Calculated properties

According to PET-OMat-S (machine-learned potential), monoclinic InZnAgTe₃ (Cm) has a heat of formation of -0.35 eV atom⁻¹. According to TPSS, monoclinic ordered Mg₂Sn₀.₅Ge₀.₅O₄ (Cm) (remark: doubtful: it includes the strain energy of another functional's geometry) has a heat of formation of -2.31 eV atom⁻¹. According to optB86b-vdW, SrRuSb2 (P4/nmm) (remark: doubtful: it includes the strain energy of another functional's geometry) has a heat of formation of -0.52 eV atom⁻¹. According to PBEsol, TaNb2Mo2Si10 (Fmmm) has a heat of formation of -0.56 eV atom⁻¹.